At the PBEsol+D3(BJ) level, monoclinic Ba2ZnNAs (space group #11) (remark: doubtful) shows a directional harmonic mean hole mass ⟨1/mh*⟩⁻¹ of 0.244 m0. At the r2SCAN+rVV10+SOC level, rhombohedral BeZn4S3Te2 (space group #160) shows a directional harmonic mean hole mass ⟨1/mh*⟩⁻¹ of 0.275 m0. According to DFT (r2SCAN), rhombohedral ordered Hg0.2Zn0.8Te (space group #160) has a directional harmonic mean hole mass ⟨1/mh*⟩⁻¹ of 0.236 m0. According to rVV10, monoclinic In2S3 (indium sulfide) (space group #8) has a directional harmonic mean hole mass ⟨1/mh*⟩⁻¹ of 0.706 m0. At the DFT (r2SCAN) level, cubic K2YO6I (space group #225) (remark: doubtful) shows a directional harmonic mean hole mass ⟨1/mh*⟩⁻¹ of 1.826 m0. At the DFT (LDA) level, monoclinic Al2Si2TeSe (space group #10) shows a directional harmonic mean hole mass ⟨1/mh*⟩⁻¹ of 0.349 m0. According to r2SCAN+rVV10, InSbGeTe4 (space group R3m) (remark: doubtful: the gap is so narrow that the bands may be inverted) has a directional harmonic mean hole mass ⟨1/mh*⟩⁻¹ of 0.271 m0. At the r2SCAN+D3(BJ)-ATM level, trigonal AlPSiS (space group #156) shows a directional harmonic mean hole mass ⟨1/mh*⟩⁻¹ of 0.577 m0.